Task: estimate the r²SCAN result for the fcc Rh(111) / 3.6 Cl atoms per nm² / fcc Rh(111) junction (listed from the bottom up, close-packed rows parallel, the two leads aligned) (remark: an idealized interface).
Answer: net Bader charge of the Cl normalized to interface area -1.4 e/nm²

Task: estimate the r²SCAN result for hcp Ru(0001) on both sides of 12.3 Cl atoms per nm² (listed from the bottom up, close-packed rows parallel) (remark: an idealized interface).
Answer: net Bader charge of the Cl normalized to interface area -5.9 e/nm²